Computed values

Calculations on an atomically thin sheet of Ge2Sb4Se3Te5 (Cm, #8) (1 monolayer) with r2SCAN+rVV10 (remark: doubtful) yield a conduction band minimum below the vacuum level of 5.18 eV.
With WC, we obtain for the ordered Hf0.5Ti0.5O2 (001) surface (P2_1/c, #14) (slab thickness = 10.4 Å) a conduction band minimum below the vacuum level of 4.09 eV.
Calculations on a (001) film of GaN (about 8 Å thick, with Al for the outermost Ga) with PBEsol yield a conduction band minimum below the vacuum level of 2.71 eV.
Calculations on the InGa2Sb2As (11-20) surface (P3m1, #156) (slab thickness = 6.5 Å) with PBE yield a conduction band minimum below the vacuum level of 4.41 eV.